Calculated properties

Crystal  Case  Method  Remark  r(Ti-F) at the TS, bond formed [Å]  O-H distance at the transition state (a bond that the reaction forms, shorter of two) [Å]  O-H distance at the transition state (a bond that the reaction forms, longer of two) [Å]  F-H separation at the saddle point (bond broken in the reaction) [Å]  O-H separation at the saddle point (bond broken in the reaction) [Å]  Lower limit of the imaginary vibrational frequency at the transition state [cm^-1]
fluorinated anatase TiO2(001), with 4.7 terminal F per nm²  etch step *TiF + *O + HF(g) + H2O(g) → *TiF-F + *O-H + H2O(g) (HF splitting its H-F bond over TiF and O, with H2O as the proton's relay), surface area of 1.28 nm² per cell  r²SCAN+rVV10  the saddle covers only a later part of the step  1.88  1.04  1.79  1.41  1.00  73